PBEsol+DMFT gives RhNiSi4 in R-3m a maximum long-time d-shell magnetic moment in the paramagnetic phase of 0.035 μ_B, a largest instantaneous d-electron local moment of 1.115 μ_B and a quasiparticle mass enhancement of 1.028.

PBEsol+DMFT predicts that Hf2TiS6 in P-3m1 ((0001) in-plane biaxial strain of -2%) has a maximum long-time d-shell magnetic moment in the paramagnetic phase of 0.044 μ_B and a largest instantaneous d-electron local moment of 1.431 μ_B.